Computed values

Formula; Case; Functional; Remark; C_Q(⁷¹Ga) [MHz]
low-density non-crystalline InGaZnO4 (mass density 5.53 g/cm³); "Ga atom (bonded to 4 O; 3.98 Å from the defect) at an O vacancy holding one H (charge -1; as H on metal; the missing O was bonded to 1 Ga and 3 Zn; nearest metals Zn at 2.0 Å, Ga at 2.2 Å, Zn at 2.5 Å, Zn at 2.5 Å and Zn at 2.7 Å)"; HSE06 on r2SCAN geometries; "such values missed their lab check; a learned potential made the glass; it may ionize in a larger cell; metals trap two of the electrons, and in HSE06 such forms are almost never as stable as charge +1"; 25.5